With PBEsol+D3(BJ), we obtain for GeSiO4(001) (space group P2_1/c) (film 4.7 angstroms in thickness) an electron affinity (EA) of 3.94 eV. With PBE0@PBE, we obtain for the (100) surface of AlGa2P3 (space group Cmc21) (17.5 Å film) an electron affinity (EA) of 3.25 eV. Experiment gives TiO2 (phase not stated) an electron affinity of 4.1 eV. Calculations on the (001) facet of TiO2(B) (film 19.0 angstroms in thickness) with LDA yield an electron affinity (EA) of 4.91 eV. Calculations on MgAl2N2(11-20) (space group R-3m) (film 4.5 angstroms in thickness) with LDA yield an electron affinity (EA) of 3.66 eV. Calculations on Ga2AlSb3(11-20) (space group P3m1) (film 8.6 angstroms in thickness) with r²SCAN yield an electron affinity (EA) of 4.02 eV. Calculations on PtS2(001) (space group Pa-3) (film 8.7 angstroms in thickness) with PBEsol (remark: doubtful: the cells may differ in a second way, such as a distortion that only some of them made, so their differences needn't come from the stated change) yield an electron affinity (EA) of 4.96 eV. Calculations on InGaP2(100) (space group Pmn2_1) (film 4.0 angstroms in thickness) with HSE06@PBE yield an electron affinity (EA) of 3.43 eV. With rev-vdW-DF2, we obtain for a sheet of WMoO4 an electron affinity (EA) of 5.57 eV. With HSE06@PBE, we obtain for the (110) surface of BNbO4 (space group I41/amd) (4.4 Å film) an electron affinity (EA) of 4.57 eV. Calculations on SnGeSTe(11-20) (space group R3m) (film 8.3 angstroms in thickness) with PBE yield an electron affinity (EA) of 3.96 eV. With HSE06, we obtain for NaSi2(001) (space group P4_132) (film 6.4 angstroms in thickness) an electron affinity (EA) of 3.78 eV. Calculations on a 2D slab of 3R-MoSe2 (space group R3m) (4L) with PBE+D3(BJ) (remark: doubtful) yield an electron affinity (EA) of 4.16 eV.